Computed values

compound & space group & system & method & remark & result \\
\hline
wurtzite GaN & P63mc & B on Ga's site next to Zn on Ga's site, charge -1, atom: Zn with 4 N at 2.01 to 2.08 Å, part of the defect & r2SCAN ΔSCF & such values missed their lab check, which had only other elements & Zn 2p core-level shift with respect to Zn_Ga in the -1 charge state 0.15 eV; initial-state Zn 2p binding-energy shift with respect to the Zn_Ga defect with charge -1 0.13 eV; final-state screening term in ΔE_B(Zn 2p) relative to Zn_Ga(q = -1) 0.02 eV \\
Ru(acac)2(CO)2 adsorbed on Ru(10-11) & - & acac: acetylacetonate & rev-vdW-DF2 & - & longest Ru–O bond in the adsorbed species 2.15 Å; longest C–O bond in the adsorbed species 1.40 Å; longest Ru–C bond in the adsorbed species 2.22 Å \\
Si₂₂C₂₂O₃₃H₆₆ model of organosilicate glass (SiCOH) with a methyl-to-silicon ratio of 1 & - & reaction Si-CH3 + HBr → Si-Br + CH4 of one molecule with one Si-CH3 bond, scission of one 1.84 Å bond chosen for its low-lying transition state, with 3 O and 1 C around the attacked silicon and 3 H and 1 Si around the leaving carbon, whose other bonds lie 111°, 111° and 112° from it & PBE0-D3(BJ) on r2SCAN+rVV10 geometries & the glass is a bond-switching model & computed Γ-point band gap of the cell before the molecule is introduced 7.60 eV; computed supercell band gap at Γ with the unreacted molecule nearby 7.72 eV; computed HOMO–LUMO gap of the transition-state cell at Γ 5.79 eV; computed zone-centre energy gap of the cell at the product geometry 7.64 eV \\
gas-phase formation of Nb(C₂H₅)₂F₃ and Zn(C₂H₅)F from Nb(C₂H₅)F₄ and Zn(C₂H₅)₂ via ligand exchange & - & - & CCSD(T)//ωB97X-D3(BJ) & not checked against measurements & enthalpy of reaction at 298 K 42.4 kJ mol⁻¹ \\
AlSc & Pm3̄m & solute Cd atoms, element-rich limits at μ_i = μ_i(pure element) or where a vacancy formation energy reaches zero, other compounds neglected & r2SCAN meta-GGA & this method missed its lab check; this route is in doubt & activation energy for Sc-vacancy-mediated diffusion at equilibrium under Sc-rich conditions, referenced to the most stable site 4.62 eV; equilibrium E_a for Al-vacancy-assisted diffusion from the ground-state site, Sc-rich 3.23 eV; equilibrium E_a for Sc-vacancy-assisted diffusion from the ground-state site, Al-rich 1.68 eV; activation energy for Al-vacancy-mediated diffusion at equilibrium under Al-rich conditions, referenced to the most stable site 4.23 eV \\
wet-etch step in which aqueous NH₂O⁻ breaks the Si-H bond of the silicon model cluster Si(SiH₃)₂F-H & - & 1 M etchant, 3 more waters treated explicitly, associative channel, distinct from the lowest-lying path found & LC-ωPBE-D3(BJ)/SMD//B3LYP-D4 & this method missed its lab check; rough, as a constrained structure stands in for a saddle & Gibbs free energy barrier at 25 °C (largest rise from the reactants or any preceding minimum) 85.3 kJ mol⁻¹ \\
Si₃H₈* → SiH₃SiH₂SiH₂* + H* elementary reaction on Si-terminated IrSi ((011) facet, axes b < a < c) with an Cl precoverage of 8.9 per nm² & - & slab area 1.57 × 10⁻¹⁴ cm² per cell & RPBE//rev-vdW-DF2 & not checked against measurements & reaction energy for separately adsorbed reactants and products -0.21 eV \\
InP & - & oxygen–silicon defect pair (OP–SiIn), charge +1, spin 1/2, about Cs symmetry, nucleus: In with 4 P at 2.55 to 2.57 Å, 4.16 Å from the atom with the most spin, mean of 2 alike & PBEsol on HSE06 geometries & this charge is never the stable one; the isotropic part lacks core polarization & ¹¹⁵In isotropic hyperfine constant 93.3 MHz; axial hyperfine parameter b for indium-115 (with A∥ = a + 2b) 5.09 MHz \\
amorphous Ni₅₄Al₃₆C₁₀ (a-Ni₅₄Al₃₆C₁₀) & - & structure obtained by quenching the liquid & DFT (PBEsol) & some light atoms bonded to each other; not fully relaxed; a learned potential made the glass & density 6.23 g cm⁻³ \\
As on Si sites at the (211) twin boundary in C11b WSi₂ & - & solute swapped for a Si atom 3.4 Å from the plane of the boundary, one per 0.85 nm² of boundary area & r2SCAN meta-GGA & not checked against measurements & impurity segregation energy with respect to a substitutional lattice site in bulk WSi₂ (negative if bound) -0.03 eV \\
near-interfacial C-on-O defect (H added) in Al₂O₃ (amorphous) on In₂O₃(001) (bixbyite) & - & 0.4 angstroms inside the Al₂O₃ (amorphous) from interface 1 & HISS & one site in one model; the passivant doesn't stay bonded at the defect; includes a wider rearrangement of the stack; an unsure charge correction; the same calculation in HSE06 missed its lab check & +5/-1 ionization level above the VBM of bixbyite In₂O₃ 3.35 eV \\
sapphire (Al₂O₃) & - & calcium–chlorine defect pair (CaAl–ClO), charge +2, spin 1, about C1 symmetry, nucleus: O with 4 Al at 1.88 to 2.11 Å and 1 O at 2.13 Å, 7.16 Å from the atom with the most spin & DD-PBE0 on HSE06 geometries & - & Fermi contact hyperfine coupling a_iso of ¹⁷O -32.3 MHz; A_dip(¹⁷O) (A∥ = A_iso + 2A_dip) -40.1 MHz; ¹⁷O NQCC -8.63 MHz; net spin within the atom's Voronoi cell 0.486 electrons \\
an extra B atom in amorphous WN & - & in one cell, at the most stable site, with nearby atoms N 1.45, N 1.47, W 2.34, W 2.35, W 2.35, W 2.68, W 2.71 Å away, without zero-point energy & PBEsol on rescaled r2SCAN geometries & not checked against measurements; a most stable site has a host atom moved to another place, and a lower one may have been missed; a learned potential made the glass & lowest-energy-site solution energy per atom vs. α-rhombohedral B -1.59 eV \\
GeSe (amorphous) & - & reaction Ge-Se + NH3 → Ge-NH2 + H-Se of one molecule with one Ge-Se bond, local geometry of one site selected for a low transition state: Ge–Se 2.5 Å, Ge–Se–Ge 93°, 2 Se nearest neighbours at the attacked Ge, 2 Ge at the leaving Se & PBE0-D3(BJ) on r2SCAN+rVV10 geometries & a learned potential made the glass & computed Γ-point band gap of the cell before the molecule is introduced 1.92 eV; computed supercell band gap at Γ with the unreacted molecule nearby 1.90 eV \\
Mg_4/θ-TaN(0001)-Ta (clean surface, Ta-terminated) & - & adsorbed without reacting with the surface & RPBE & the same calculation in r2SCAN+rVV10 missed its lab check; the heaped form may be barely stable, or a saddle & flat-lying to heaped or upright conversion energy 1.30 eV \\
GaN/SiO₂ heterostructure formed on the polar surfaces of GaN & - & Si atom (bonded to 3 O at 1.63 to 1.64 Å and 1 Si at 2.37 Å; 1.4 Å from the defect's centre; 2.6 Å into the amorphous SiO2 from the interface at the Ga face (0001) of GaN) at an O vacancy (charge 0; 2.5 Å into the amorphous SiO2 from the interface at the Ga face (0001) of GaN) in a stack & r2SCAN ΔSCF on HSE06 geometries & atoms' shifts narrowly missed their lab check; one small model of the interface; the frozen core made Si's shifts 12% too large in test molecules & ΔBE(Si 2p) vs. the interior mean of defect-free amorphous SiO₂ -1.23 eV \\